Computed values

With DFT-PBEsol, we obtain for cubic Ru in Fm-3m (pure shear stress on the (111) plane in the [-1-12] direction) (remark: past the first instability in r2SCAN) a shear stress based on instantaneous area at a shear strain γ of 10.5% of 18.2 GPa, a shear stress based on instantaneous area at a shear strain γ of 14% of 24.0 GPa, a shear stress based on instantaneous area at a shear strain γ of 17.5% of 28.9 GPa, a shear stress based on instantaneous area at a shear strain γ of 21% of 32.5 GPa, a shear stress based on instantaneous area at a shear strain γ of 24.5% of 33.9 GPa and a shear stress based on instantaneous area at a shear strain γ of 26.2% of 33.6 GPa. With DFT-PBEsol, we obtain for cubic Pd in Fm-3m (pure shear stress on the (111) plane in the [-1-12] direction) (remark: past the first instability in r2SCAN) a shear stress based on instantaneous area at a shear strain γ of 31.5% of 8.14 GPa. With DFT-PBEsol, we obtain for CuI in F-43m (in shear on (111) along [1-10], other stresses relaxed) a shear stress based on instantaneous area at a shear strain γ of 42% of 2.76 GPa and a shear stress based on instantaneous area at a shear strain γ of 45.5% of 2.67 GPa. Calculations on a periodically ordered alloy containing 1 Se_Ge per 16 Ge lattice sites in Ge in Fd-3m (charge-neutral Ge15Se cell with F-43m symmetry, sheared on the (111) plane in the [11-2] direction, remaining stresses relaxed to zero) with DFT-r2SCAN yield a shear stress based on instantaneous area at a shear strain γ of 21% of 3.42 GPa, a shear stress based on instantaneous area at a shear strain γ of 24.5% of 3.92 GPa, a shear stress based on instantaneous area at a shear strain γ of 28% of 4.30 GPa, a shear stress based on instantaneous area at a shear strain γ of 31.5% of 4.57 GPa, a shear stress based on instantaneous area at a shear strain γ of 35% of 4.68 GPa and a shear stress based on instantaneous area at a shear strain γ of 35.9% of 4.69 GPa. Calculations on cubic Ni in Fm-3m (pure shear stress on the (111) plane in the [1-10] direction) with RPBE yield a shear stress based on instantaneous area at a shear strain γ of 1.4% of 0.96 GPa, a shear stress based on instantaneous area at a shear strain γ of 3.5% of 2.36 GPa, a shear stress based on instantaneous area at a shear strain γ of 7% of 4.30 GPa, a shear stress based on instantaneous area at a shear strain γ of 10.5% of 5.53 GPa, a shear stress based on instantaneous area at a shear strain γ of 12.2% of 5.82 GPa and a shear stress based on instantaneous area at a shear strain γ of 14% of 5.84 GPa. Calculations on hexagonal SiC in P6_3mc (polytype 6H, shear plane (0001), shear direction [2-1-10], other σij = 0) with DFT-PBEsol yield a shear stress based on instantaneous area at a shear strain γ of 21% of 26.7 GPa, a shear stress based on instantaneous area at a shear strain γ of 24.5% of 28.7 GPa, a shear stress based on instantaneous area at a shear strain γ of 28% of 29.5 GPa and a shear stress based on instantaneous area at a shear strain γ of 29.8% of 29.4 GPa. With DFT-r2SCAN, we obtain for cubic Nb in Im-3m (pure shear stress on the (112) plane in the [11-1] direction) (remark: the structure may change to another form before the highest stress; past the first instability in r2SCAN) a shear stress based on instantaneous area at a shear strain γ of 31.5% of 12.5 GPa, a shear stress based on instantaneous area at a shear strain γ of 35% of 13.4 GPa, a shear stress based on instantaneous area at a shear strain γ of 38.5% of 13.9 GPa, a shear stress based on instantaneous area at a shear strain γ of 42% of 14.0 GPa, a shear stress based on instantaneous area at a shear strain γ of 43.8% of 13.8 GPa and a shear stress based on instantaneous area at a shear strain γ of 45.5% of 12.3 GPa. With DFT-r2SCAN, we obtain for trigonal Pd2Al3 in P-3m1 (D5₁₃, shear plane (10-11), shear direction [-12-10], other five stress components held at zero) (remark: the indices depend on the axes' setting, which may be turned 180° about c from the usual one; past the first instability in r2SCAN) a shear stress based on instantaneous area at a shear strain γ of 24.5% of 14.1 GPa, a shear stress based on instantaneous area at a shear strain γ of 25.7% of 14.1 GPa, a shear stress based on instantaneous area at a shear strain γ of 28% of 13.9 GPa and a shear stress based on instantaneous area at a shear strain γ of 31.5% of 13.8 GPa. Calculations on cubic GaSb in F-43m (pure shear stress on the (001) plane in the [100] direction) with DFT-PBEsol yield a shear stress based on instantaneous area at a shear strain γ of 1.4% of 0.56 GPa, a shear stress based on instantaneous area at a shear strain γ of 3.5% of 1.38 GPa, a shear stress based on instantaneous area at a shear strain γ of 7% of 2.68 GPa, a shear stress based on instantaneous area at a shear strain γ of 10.5% of 3.92 GPa, a shear stress based on instantaneous area at a shear strain γ of 14% of 4.96 GPa and a shear stress based on instantaneous area at a shear strain γ of 17.5% of 5.58 GPa. With DFT-r2SCAN, we obtain for hexagonal IrAl3 in P6_3/mmc (structure type Na3As, shear plane (0001), shear direction [-12-10], other σij = 0) (remark: past the first instability in r2SCAN) a shear stress based on instantaneous area at a shear strain γ of 21% of 10.1 GPa, a shear stress based on instantaneous area at a shear strain γ of 24.5% of 10.5 GPa, a shear stress based on instantaneous area at a shear strain γ of 28% of 11.0 GPa, a shear stress based on instantaneous area at a shear strain γ of 31.5% of 10.9 GPa and a shear stress based on instantaneous area at a shear strain γ of 35% of 9.68 GPa.